Computed values

BaLaPd₈B₂ (P6/mmm) was studied in DFT (r2SCAN), where its ε″ (interband, 0.5 eV) equals 64, its ε″ (interband, 0.75 eV) equals 54, its ε″ (interband, 1 eV) equals 32, its ε″ (interband, 1.25 eV) equals 22, its ε″ (interband, 1.5 eV) equals 18 and its ε″ (interband, 2 eV) equals 21. Within DFT (r2SCAN), Y₄Co₇Si₆ (Im-3m) is found to have a stiffness matrix element C11 of 212 GPa, a stiffness matrix element C12 of 77.0 GPa and a stiffness matrix element C44 of 104 GPa. CeMgTl (P-62m) was studied in DFT (r2SCAN), where its minimum magnesium–thallium bond distance d_min equals 3.01 Å and its minimum cerium–thallium bond distance d_min equals 3.31 Å. SrAg₅Ge₂ (Immm) was studied in DFT (r2SCAN), where its ε″ (interband, 3 eV) equals 8.5 and its ε″ (interband, 5 eV) equals 5.8. Within r2SCAN+rVV10, Eu₅Sn₂As₆ (Pbam) is found to have a magnetization M of 2.68 Bohr magnetons per atom. Ba₂PdZn₇ (P-4m2) was studied in DFT (r2SCAN), where its R at λ = 450 nm equals 60 %, its R at λ = 550 nm equals 63 %, its R at λ = 633 nm equals 70 % and its R at λ = 650 nm equals 71 %. Within r2SCAN+rVV10, CeErSe₃ (Cmcm) is found to have a net magnetic moment excluding Er 4f moments of 1 μB per formula unit and a magnetization excluding the Er 4f moments of 0.088 T. Within DFT (r2SCAN), La2Ni4GeAs3 (P-4m2) is found to have a mean imaginary part of the interband dielectric function from 800 to 2500 nm of 25.